Computed values

We ran the study of adsorption in HSE06+D4 (starting from r2SCAN+rVV10's structures) on the (110) surface of chalcopyrite AgGaS2 [I-42d] and found that its C adsorption energy (HSE06+D4) is 4.92 eV.

When the (001) surface of Ag2HgSiTe4 [I-42m] is calculated with the study of adsorption in HSE06+D4 (starting from r2SCAN+rVV10's structures), the C adsorption energy (HSE06+D4) is 5.06 eV.

We ran the study of adsorption in HSE06+D4 (starting from r2SCAN's structures) on the (130) surface of YPdAu [Cmcm] and found that its C adsorption energy (HSE06+D4) is 3.47 eV, its E_ads of CH₃ (HSE06+D4) is 0.31 eV and its ΔΔE_ads(C − CH₃) with the D4-corrected HSE06 hybrid functional is 3.16 eV.